First-principles data

Formula; Symmetry; Method; Energy of formation [eV per atom]
monoclinic TlH5P2O8; C2/c; r2SCAN+rVV10; -1.67
rhombohedral Ca4CoO5; R-3m; r2SCAN+U; -2.85
rhombohedral Zr2VI6; R-3m; r2SCAN+rVV10; -0.95
Nb7Re3Ru2Ge6; P1; DFT (r2SCAN); -0.41
cubic Rb2NaNiCl6; Fm-3m; r2SCAN+rVV10; -1.71
tetragonal Co5H; I4/m; DFT-PBE; 0.04
rhombohedral CaEuTh2P4; R-3m; DFT (r2SCAN); -1.66
RuAs; Pnma; DFT-PBE; -0.24